Computed values

## MgZn2O3 in No. 186
r2SCAN for the defects, against the other code's G0W0 band edges results
p-type pinning energy E_pin(p) − E_VBM(G₀W₀): 0.75 eV
n-type doping limit below the G0W0 CBM: -1.42 eV